DFT results

Task: estimate the DD-PBE0 on r²SCAN+rVV10 geometries result for Ga/F co-doped SrTiO3 perovskite (1 Ga replacing Ti and 1 F replacing O per 8 f.u.) (most stable configuration found, stress-free, Pm symmetry) (remark: not checked against measurements; its symmetry isn't settled).
Answer: calculated energy band gap 3.45 eV

Q: What does HSE06 on r²SCAN+rVV10 geometries give for (Y, Ge)-codoped Hf0.5Zr0.5O2 in the antipolar Pbca structure (6.25% and 3.12% cation substitution, respectively, with compensating vacancies at 1.56% of O sites) (stress-free, Zr15Hf14Y2GeO63 SQS supercell, one configuration) (remark: not checked against measurements)?
A: The calculated energy band gap (counting any defect levels) is 5.37 eV.